crystal	space group	case	functional	remark	result
Ca3Al2Ge2	Immm	r2SCAN structure, axes a < b < c	r²SCAN with spin–orbit coupling	-	ρλ along the a axis at constant λ 23.2 ×10⁻¹⁶ Ω m²; b-axis ρ₀λ figure of merit in the constant-mean-free-path approximation 31.1 ×10⁻¹⁶ Ω m²; resistivity–mean free path product for transport along c, constant-λ approximation 296 ×10⁻¹⁶ Ω m²; product of bulk resistivity and electron mean free path ρ0λ (constant λ, conductivity averaged over directions) 38.1 ×10⁻¹⁶ Ω m²
gas-phase reaction cyclo[CH(SiI3)CHCHCHCH] → cyclo[C(SiI2)CHCHCHCH] + HI	-	-	transition-state theory on CCSD(T)//PBE0-D3(BJ) with Lindemann falloff	the same calculation in ωB97M-V missed its lab check on main-group rates	base-10 logarithm of the reaction rate constant in s⁻¹ at 300 °C in N2 at 100 Pa -11.5